At the r²SCAN+rVV10 level, C2/m As2Te3(001) on Pnma MoO3(100) shows a work of separation per unit area of 0.324 J m-2, a shortest nearest-neighbour distance across the interface of 2.78 angstrom and an interface dipole Δ of -2.02 eV.
According to r²SCAN+rVV10, LaSb(100) on a TiGa3(101) substrate has a work of separation per unit area of 1.53 J m-2, a shortest nearest-neighbour distance across the interface of 2.59 angstrom and a Φ(LaSb) − Φ(TiGa3) of -0.523 eV.
At the r²SCAN+rVV10 level, TaSb2(10-1) on a Rb2TeCl6(111) substrate (remark: this method failed a lab check: work of separation) shows a work of separation per unit area of 0.218 J m-2.
According to r²SCAN+rVV10, Sn(100) on a ThTe(110) substrate has a work of separation per unit area of 1.57 J m-2, a shortest nearest-neighbour distance across the interface of 3.17 angstrom and a Φ(Sn) − Φ(ThTe) of 1.49 eV.